Computed values

vacant O site near the boundary between non-crystalline HfO₂ and non-crystalline SiO₂, 1.2 Å into the amorphous HfO2 from interface 1 by DFT (r2SCAN) (remark: one site in one model; a metastable level in HSE06; a nearby site is lower; a lower state of another sort isn't counted; a lower structure may be missing; the same calculation in HSE06 missed its lab check) => Fermi level above the amorphous HfO₂ VBM at which charge states +2 and +1 have equal formation energy 3.05 eV
vacant O site near the boundary between non-crystalline HfO₂ and non-crystalline Al₂O₃, 3.1 Å into the amorphous Al2O3 from interface 2, at a site bonded to 3 Al by DFT (r2SCAN) (remark: one site in one model; a metastable level in HSE06; the same calculation in HSE06 missed its lab check) => Fermi level above the amorphous HfO₂ VBM at which charge states +1 and 0 have equal formation energy 2.89 eV